compound; space group; functional; result
C₁₉H₁₄O₂S₃; P1̄, No. 2; r²SCAN+SOC; "valence spin splitting 0.00 meV; valence spin splitting coefficient α 0.00 eV Å; conduction spin splitting 0.00 meV; conduction spin splitting coefficient α 0.00 eV Å"
Ca₃MgIn₁₂; P4/mmm, No. 123; DFT-r2SCAN; "reflectance (450 nm) 83 %; reflectance (550 nm) 85 %; reflectance (633 nm) 85 %; reflectance (650 nm) 85 %"
Ir₆Ga₃Sn₂B₂; P6̄2m, No. 189; DFT-r2SCAN; "permittivity at 633 nm (ε1) -0.28; permittivity at 633 nm (ε2) 17"
CaPd2SnSb; P4/nmm; DFT-r2SCAN; states at Fermi level with spin-orbit coupling 0.48 per eV per atom
potassium hexaiodotellurate; P2₁/c, No. 14; r²SCAN+rVV10; "electron density of states mass 0.97 m_e; effective density of conduction states at 300 K 2.4e+19 per cm³; distance to the next conduction band 0.00 eV; hole mass 1.6 m_e; hole density of states mass 2.4 m_e; effective density of valence states at 300 K 9.1e+19 per cm³"
TiRh₂Pt₅; Pbam, No. 55; DFT-r2SCAN; "permittivity at 633 nm (ε1) -17; permittivity at 633 nm (ε2) 41"
Fr₂MnI₅; I4mm, No. 107; r²SCAN+U+rVV10; theoretical band gap 0.33 eV
Y₃VO₅(OH)₃; P2₁/m, No. 11; DFT-HSE06; theoretical band gap 3.60 eV
SrScSn; Pnma, No. 62; DFT-r2SCAN; formation energy -0.64 eV/atom
ZnHPO₄·H₂O; P1̄, No. 2; r²SCAN+rVV10; "elastic constant (C11) 107 GPa; elastic constant (C12) 36.4 GPa; elastic constant (C13) 45.0 GPa; elastic constant (C22) 100 GPa; elastic constant (C23) 34.0 GPa; elastic constant (C33) 84.7 GPa"
Ba2RhCu2; R-3m; r²SCAN+rVV10; formation energy -0.07 eV/atom
TiVS₃; R3̄, No. 148; DFT-r2SCAN; "bulk over shear modulus 1.56; longitudinal sound speed 6.81 km/s; transverse sound speed 4.00 km/s; mean sound speed 4.44 km/s; Debye temperature 507 K; minimum lattice thermal conductivity 1.2 W/(m K)"
K2SiS4; C2/m; r²SCAN+rVV10; "electrons per atom (filled shells, K 3p) 6.0; band centre from the valence band top (filled shells, K 3p) -12.88 eV; electrons per atom (filled shells, Si 3p) 2.2; electrons per atom (filled shells, S 3p) 4.7; band centre from the valence band top (filled shells, S 3p) -2.20 eV"
SrNiAs; I4₁md, No. 109; DFT-r2SCAN; "states at the Fermi level per eV per atom of its element (Sr 4d) 0.23; states at the Fermi level per eV per atom of its element (Ni 3d) 0.88; states at the Fermi level per eV per atom of its element (As 4s) 0.015; states at the Fermi level per eV per atom of its element (As 4p) 0.53"
La₂Cu₃Ga₅; Ibam, No. 72; DFT-r2SCAN; "mean Bader basin volume (La) 22.1 Å³; mean Bader basin volume (Cu) 16.7 Å³; mean Bader basin volume (Ga) 18.5 Å³"
RbAgZn₂Cl₆; C2/c, No. 15; r²SCAN+rVV10; "hole mass (at 23° from c) 9.7 m_e; hole mass (along b) 12 m_e; hole mass (at 3° from [101]) 13 m_e"